Calculated properties

r2SCAN run on amorphous phase of In-Ga-Zn-O with 4:1:1 cation stoichiometry, Zn atom (bonded to 4 O at 1.89 to 2.06 Å), defect-free quenched configuration #3 (remark: such values missed their lab check; a learned potential made the glass) finished: ⁶⁷Zn quadrupole coupling C_Q (eQV_zz/h) = -22.3 MHz, η (EFG) = 0.77
DD-PBE0 run on N_O defect in a-In-Ga-Zn-O with a cation ratio of In:Ga:Zn = 2:1:1, on a threefold-coordinated O site with In neighbors at 2.02, 2.06 and 2.12 Å in the pristine host (remark: a learned potential made the glass; not checked against measurements, and a related check on crystals missed; one site in one model) finished: (−/+) level's depth below the conduction band minimum = 0.84 eV, (−/+) level relative to the valence band maximum = 2.14 eV
ωB97M-V/SMD//B3LYP-D4 run on the third transition state in the aqueous cleavage of the Si-O bond of Si(OH)F2-OSiH3 (a cluster model of SiO2) by HF2⁻ with NH4⁺, 3 further explicit waters, etchant at 1 mol/L, its parts already together, associative path; at this point: 2 H transfers finished: Si–O(leaving group) Wiberg bond index = 0.50, partial charge on the central Si from IAO population analysis = 1.95 e, IAO-derived partial atomic charge on the O being displaced = -1.00 e
binary-encounter-Bethe (BEB) theory on Hartree-Fock orbitals with an ωB97M-V threshold run on gaseous GeOBr2, name: dibromooxogermanium (remark: not checked against measurements) finished: total electron-impact ionization cross section at 100 eV = 11.2 Å², total electron-impact ionization cross section at 200 eV = 8.69 Å², total electron-impact ionization cross section at 500 eV = 5.00 Å², total electron-impact ionization cross section at 1000 eV = 3.00 Å²
harmonic transition-state theory on r2SCAN+rVV10//rev-vdW-DF2 run on reaction MoCp(CO)2(NO)* → Mo(CO)2(NO)* + (Cp)* on Mo(111) (remark: the same calculation in rev-vdW-DF2 missed its lab check on barriers; it probably has a faster way to split) finished: log10 of the rate constant of the forward reaction in s⁻¹ at 200 °C = 5.5, log10 of the rate constant of the forward reaction in s⁻¹ at 300 °C = 6.9, log10 of the rate constant of the forward reaction in s⁻¹ at 400 °C = 8.0, log10 of the reverse rate constant in s⁻¹ at 300 °C, per site at unit coverages = 3.9, log10 of the fraction of gas-phase collisions with the surface that lead to reaction at 300 °C = 0.0
r2SCAN+rVV10 run on HfCl4 adsorbed on bare wurtzite ZnO(10-10), coverage 0.75 per nm², intact finished: length of the shortest adsorbate-to-surface Cl-Zn bond = 2.34 Å, length of the shortest adsorbate-to-surface Hf-O bond = 2.02 Å, largest change in Hf–Cl bond distance upon adsorption = 0.273 Å
LDA on r2SCAN+rVV10 geometries run on a shorted capacitor of polar (Pca21) Hf0.5Zr0.5O2 (001) between Ir(111) electrodes, 8 cation planes thick, ordered alloy, fcc Ir strained to fit the film, abrupt single-domain model, polarization counted from cubic fluorite (remark: not checked against measurements; the electrode is strained by up to 6.7%) finished: out-of-plane electric field Ez inside the film (negative if antiparallel to P) = 0.5 MV/cm
rev-vdW-DF2 run on BH2OC(CH3)(CHC(CH3)(O)) adsorbed on the Ni(111) surface (remark: this method missed its lab check) finished: surface binding energy of the adsorbate, Eb (negative if bound) = -1.45 eV, formation energy relative to BH3(g), H2O(g), CH4(g) and H2(g) = 2.11 eV
r2SCAN run on amorphous InGaZnO4 of low density (4.75 g/cm³), metal atom (of those within 4 Å) whose 1s level changes most at an O vacancy (charge +2) (remark: such values missed their lab check; a learned potential made the glass; some sites include a lasting rearrangement of the glass) finished: average absolute value of e²qQ/h (C_Q) for ⁶⁷Zn at 10 such sites occupied by zinc = 48.4 MHz, ⁶⁷Zn C_Q magnitude (min of 10 Zn sites) = 14.7 MHz, 10-site maximum of the magnitude of C_Q = eQV_zz/h for Zn-67 where the atom in question is Zn = 57.5 MHz, 1σ width of the distribution of zinc-67 quadrupolar coupling (C_Q) magnitudes over 10 Zn sites = 12.4 MHz, ⁷¹Ga QCC magnitude (C_Q), avg. of 8 sites where the metal is Ga = 33.3 MHz, lowest gallium-71 quadrupolar coupling magnitude C_Q across 8 sites where the atom is gallium = 11.7 MHz
PBEsol ΔSCF on r2SCAN+rVV10 geometries run on hydroxylated monoclinic HfO2(-111), with 2.3 terminal OH and 2.3 bridging OH per nm², N atom (in C6H15HfN2; bonded to 2 C and Hf, and to Hf of the surface; N-C 1.46 to 1.49 Å, N-Hf 2.15 Å, N-surface Hf 2.27 Å) of the adsorbed product of the step O-Hf(NEtMe)3* → O-Hf(NEtMe)(NMeCHMe)* + HNEtMe (earlier: Hf(NEtMe)4 binds at O-H and loses NEtMe as HNEtMe), coverage 0.76 per nm² (remark: its lab check passed, but had no case like this; the product may have lower forms) finished: N 1s XPS binding energy referred to the vacuum level of the surface before adsorption and calibrated to a single measured peak = 402.90 eV
r2SCAN+rVV10 run on a 2-atom Pd cluster on bare TiN(111), ending in Ti, lowest form found, unreacted with the surface (remark: this method missed its lab check; the program warned about an electronic state; the slab's magnetism may be an artefact) finished: cluster binding energy per atom vs. separated adatoms on the surface (positive = bound) = 0.06 eV, detachment energy of one atom to an isolated adatom = 0.12 eV, binding energy per atom relative to free atoms (positive = bound) = 5.07 eV
rev-vdW-DF2 run on adsorbed SiF4 on tetragonal MoSi2(112) (Si termination, Si precoverage 7.3 nm⁻²), in-plane cell area 1.24 nm² (remark: the search may have missed a lower arrangement of the layer) finished: q_Bader(ads) = -0.07 e, adsorption-induced work function change = 0.03 eV, upper end of the adsorbate's harmonic vibrational spectrum = 980 cm⁻¹